First-principles data

GGA-PBEsol run on MoAl5 (P6_322), substitutional vanadium impurity at the Mo site, 1 in 6 finished: energy of substitution = 0.5 eV
GGA-PBEsol run on K2NaBi (P63/mmc), (10-10) surface, 9.8 Å film (remark: doubtful: the gap is so narrow that the bands may be crossed or inverted) finished: computed Eg (direct) = 0.039 eV
optB88-vdW run on ScHfTaO6 (P4_2nm), neutral Ta vacancy (V_Ta), 36-atom cell finished: total spin moment per cell = 5 Bohr magnetons, largest on-site spin moment = 1.072 Bohr magnetons
BEEF-vdW run on AgZnGa, slab cut parallel to the (11-20) plane, about 9 Å thick (remark: doubtful) finished: electronic density of states near the Fermi level (within about 0.2 eV) = 0.326 states/eV per atom
GGA-PBEsol run on Nb2W3Mo2 (R-3m), neutral Mo-on-Nb antisite, 28-atom cell finished: electronic density of states near the Fermi level (within about 0.4 eV) = 0.465 states/eV per atom
GGA-PBEsol run on WMo3C4 (Pmn2_1) (remark: without LO-TO splitting) finished: highest Γ-point phonon frequency = 740 cm⁻¹
SevenNet-l3i5 (machine-learned potential) run on Ta2RuCoNi4 (Cmmm) finished: volume = 13 Å³/atom
HSE run on Hf4Zr2AlAs2 (Amm2) finished: volume = 20 Å³/atom
GW (G₀W₀@r2SCAN) run on Zn2Si3O8 (C2/m), substitutional Ga impurity at the Zn site (Ga_Zn), 1 in 6 finished: computed largest gap near EF = 3.313 eV, computed occupied-unoccupied gap = 1.653 eV
r²SCAN run on Mg2CdZnSe4 (P3m1) finished: computed band gap = 1.8 eV
HSE run on Ba2ThCu2Se5 (C2/m), neutral Cu vacancy (V_Cu), 30-atom cell, from the pure elements (remark: doubtful: it includes the strain energy of another functional's geometry) finished: formation enthalpy = 1.5 eV
r²SCAN run on CaCu3PdZn2 (Fmm2) finished: computed band gap = 0.0 eV